plasma-free ALD of Pt metal on Pt(111) by successive pulses of Pt(CH2CHCH2)2, HI and H2, doses: 10 Pa for 2 s then 100 Pa for 10 s then 100 Pa for 10 s, with 5 s purges by a mean-field microkinetic model on rev-vdW-DF2 (worse than guessing on published processes) (remark: this model missed its lab check; the precursor already loosens a ligand as it lands; the model has no sink for the precursor's carbon, so any that stays limits growth; by-products leave only because the model's crowding weakens their binding; self-limited growth; growth that counts as self-limited may still rise with the dose) -> net Pt loading per cycle at T = 300 °C 8.1 atoms/nm²